DFT results

the gas-phase reaction Nb(NEt2)5 → Nb(NHEt)(NEt2)4 + C2H4
functional: transition-state theory on ωB97M-V//PBE0-D3(BJ)
remark: not checked against measurements
log10 of the high-pressure rate constant in s⁻¹ (200 °C): -16.7
log10 of the high-pressure rate constant in s⁻¹ (300 °C): -11.4
log10 of the high-pressure rate constant in s⁻¹ (400 °C): -7.6

O substitutional at the Bi site of freestanding single-layer BiOCl
functional: dielectric-dependent range-separated hybrid r2SCAN
remark: the same atoms are lower as another defect; one charge is never the lowest in HSE06 (negative U); such values missed their lab check
transition level above valence band (+2/+1): 1.09 eV
transition level below conduction band (+2/+1): 3.84 eV
transition level relative to the vacuum level (+2/+1): -7.72 eV